First-principles data

Q: What does HSE06 give for the (11-20) face of HgSeTeZn [R3m] (8.6 Å thick layer)?
A: The VBM depth below vacuum is 5.74 eV.